r2SCAN run on Mn4Co11Ge5 in R-3m finished: Mn 3d partial density of states at the Fermi level per eV per Mn atom = 0.28, Co 3d partial density of states at the Fermi level per eV per Co atom = 0.43, Ge 4s partial density of states at the Fermi level per eV per Ge atom = 0.030, Ge 4p partial density of states at the Fermi level per eV per Ge atom = 0.18
r2SCAN run on Zr3MnPd12 in P4/mmm finished: average Bader charge of Zr = 1.81 e, average Bader charge of Mn = 0.93 e, average Bader charge of Pd = -0.53 e